At the r2SCAN level, CoPdPt2 (space group P4/mmm) shows a heat of formation of -0.10 eV atom⁻¹.
At the r2SCAN level, HfTa$_2$Co$_2$CuInSn$_2$ (space group P3m1) shows a heat of formation of -0.22 eV atom⁻¹.
According to HSE06+D3, Sb2Se2S (space group R-3m) has a heat of formation of -0.26 eV atom⁻¹.
According to HSE06, KTlO2 (space group R-3m) has a heat of formation of -0.97 eV atom⁻¹.
According to r2SCAN+rVV10, Cs$_2$Ni$_3$In$_5$ (space group R$\bar{3}$m) has a heat of formation of -0.21 eV atom⁻¹.
According to r2SCAN, Sc$_{10}$Zr$_5$Ru$_{10}$Ag$_9$Si (space group I4) has a heat of formation of -0.49 eV atom⁻¹.
According to r2SCAN+U, SrV$_5$As$_4$O$_{17}$ (space group P4) has a heat of formation of -2.12 eV atom⁻¹.
According to PBEsol, LiZr$_2$TaC$_2$O$_2$ (space group R$\bar{3}$m) has a heat of formation of -1.83 eV atom⁻¹.
According to r2SCAN, Ga4NiKGe2 (space group P4/mmm) has a heat of formation of -0.17 eV atom⁻¹.
According to r2SCAN, Na$_2$Ti$_4$O$_9$ (space group P$\bar{3}$c1) has a heat of formation of -3.08 eV atom⁻¹.
At the r2SCAN level, Pd$_2$SbAs$_2$P (space group P2/c) shows a heat of formation of -0.30 eV atom⁻¹.
At the r2SCAN level, Cu$_2$ZnSe$_2$ (space group P$\bar{4}$m2) shows a heat of formation of -0.29 eV atom⁻¹.
According to r2SCAN, Mn3Fe3Si2 (space group R3m) has a heat of formation of -0.20 eV atom⁻¹.
According to r2SCAN, HfW2C2 (space group R-3m) has a heat of formation of -0.41 eV atom⁻¹.
At the r2SCAN level, LiZr$_3$Rh$_2$N (space group Fd$\bar{3}$m) shows a heat of formation of -0.99 eV atom⁻¹.
According to r2SCAN+rVV10, Ag$_2$SnTeSe$_2$ (space group Cmc2$_1$) (no spin) has a heat of formation of -0.20 eV atom⁻¹.